Calculations on P substituting for Mg in LiNbO3-type MgTiO3 (R3c) (1 in 8) with DFT-r2SCAN yield a total spin magnetic moment of the cell of 1 Bohr magnetons and a maximum local spin moment of 0.183 Bohr magnetons. Calculations on the (100) surface plane of tetragonal BaMg2AuSi (I4mm, tetragonal) (9.1 Å film) with rMS-RPBEl yield a density of electronic states g(E) within roughly 0.2 eV on either side of the Fermi level of 0.467 states/eV per atom. Calculations on the (110) surface plane of tetragonal Mg4Sc5Al (P4/mmm, tetragonal) (9.9 Å film) with DFT-r2SCAN yield a surface energy γ of 1.24 J/m^2. With DFT-r2SCAN, we obtain for substitutional silicon on the carbon site (Si_C) in tetragonal Ti4NbC4 (I4/m, tetragonal) (1 in 16) a substitution energy of 3.46 eV.